Simulation summary

Mg4Ni2In3 in C2/m by r²SCAN → field gradient Vzz (Ni) 0.78 ×10²¹ V/m², field gradient's asymmetry (Ni) 0.52, quadrupole coupling size (Ni) 3.05 MHz, highest NQR line (Ni) 1.59 MHz
YbNiGe in Pnma by r²SCAN → field gradient Vzz (Ni) 3.06 ×10²¹ V/m², field gradient's asymmetry (Ni) 0.17, quadrupole coupling size (Ni) 12.0 MHz, highest NQR line (Ni) 6.02 MHz, field gradient Vzz (Ge) 5.87 ×10²¹ V/m², field gradient's asymmetry (Ge) 0.32
Sc2Zr5Al in Amm2, No. 38 by r²SCAN → field gradient Vzz (Al) -0.54 ×10²¹ V/m², field gradient's asymmetry (Al) 0.80, quadrupole coupling size (Al) 1.90 MHz, highest NQR line (Al) 0.520 MHz
C8H11Cl2CuN2 in P-1, No. 2 by r2SCAN+rVV10 → field gradient Vzz (Cu) 3.39 ×10²¹ V/m², field gradient's asymmetry (Cu) 0.34, quadrupole coupling size (Cu) 18.1 MHz, highest NQR line (Cu) 9.20 MHz